Simulation summary

Formula, System, Theory, Remark, Hirshfeld charge on Zr [e], Hirshfeld charge of the vinyl ligand [e], Lowest Hirshfeld charge on a single dimethylamido ligand [e], max. Hirshfeld charge per NMe₂ ligand [e], Hirshfeld spin population on the Zr atom, Spin population on the CH=CH2 group (Hirshfeld)
gaseous Zr(vinyl)(NMe2)3⁻, "doublet, anion of: tris(dimethylamido)(vinyl)zirconium", ωB97X-D3(BJ), the ion is at best metastable, 0.57, -0.56, -0.35, -0.32, 0.51, 0.39